{"formula": "In2GaAlP4 (indium gallium aluminum phosphide)", "sg": "No. 7", "xc": "revM06", "calculated widest gap in the density of states around EF [eV]": 3.443, "calculated gap between the highest occupied and lowest unoccupied levels [eV]": 3.443, "measured": "Al0.25Ga0.25In0.5P (alloy, F-43m): band gap = 2.25 eV (disordered alloy, at direct-indirect crossover composition)"}
{"formula": "WVS4", "sg": "Pmma", "case": "sheet, 1 layer", "xc": "r2SCAN meta-GGA", "calculated band gap [eV]": 0.00}
{"formula": "Ta5W4Al intermetallic", "sg": "No. 123", "xc": "GGA-PBEsol", "N(E) within ~0.2 eV of EF [states/eV per atom]": 0.526}
{"formula": "CsMnInCl6 (cesium manganese indium chloride)", "sg": "No. 149", "case": "(11-20) face, t_film = 9.8 Å", "xc": "vdW-DF2", "total magnetic moment per atom [Bohr magnetons per atom]": 0.56}
{"formula": "TiPtTe4 (titanium platinum telluride)", "sg": "No. 164", "case": "Bi substitutional on Pt, 1 in every 4 substituted", "xc": "HSE06+D3(BJ)", "N(E) within ~0.4 eV of EF [states/eV per atom]": 0.322}
{"formula": "Se2Te", "sg": "No. 5", "case": "sheet, thickness 1 layer", "xc": "rVV10", "cleavage energy [J/m²]": 0.49}
{"formula": "LaBiTe", "sg": "P4/nmm", "case": "P substituting for Te, 1 in 8", "xc": "DFT-LDA", "substitution energy [eV]": 1.72}
{"formula": "Co3PtNi3", "sg": "P63/m", "case": "(0001) surface, 6.1 Å film", "xc": "HSEsol", "calculated band gap [eV]": 0.00}
{"formula": "F3K3MoO3", "sg": "No. 146", "case": "Cl substitutional on O, 1 in every 12 substituted", "xc": "GAM", "total spin moment ms of the cell [Bohr magnetons]": 1, "maximum site-projected spin moment [Bohr magnetons]": 0.822}
{"formula": "Pd3Bi intermetallic", "sg": "No. 51", "case": "neutral Pd vacancy (site 2 of 4), 32-site supercell, μ_Bi at the Bi-rich limit", "xc": "MACE-MPA-0 (machine-learned potential)", "ΔEf [eV]": 0.20}
{"formula": "Fe2CoPd9 intermetallic", "sg": "No. 123", "case": "Pt substitutional on Pd (site 1 of 4), 1 in every 36 substituted", "xc": "PBEsol+DMFT", "maximum dynamically screened moment of a d shell in the paramagnetic state [Bohr magnetons]": 3.014, "instantaneous d-shell moment (maximum over sites) [Bohr magnetons]": 3.118}
{"formula": "Mg3V2O8 (magnesium orthovanadate)", "sg": "No. 166", "xc": "MS2", "remark": "doubtful: it includes the strain energy of another functional's geometry", "heat of formation [eV/atom]": -2.69}